DFT results

r2SCAN meta-GGA predicts that a neutral vanadium-on-actinium antisite defect in VZn2AcN4 (space group I-42m, #121) (32-atom cell) has a mean outward shift of the defect site's first shell of neighbours of -0.260 Å and a largest shift of a host atom of 0.991 Å.
r2SCAN meta-GGA gives Al4GaPSb4 (space group Imm2, #44) a volume of 27 Å³ per atom.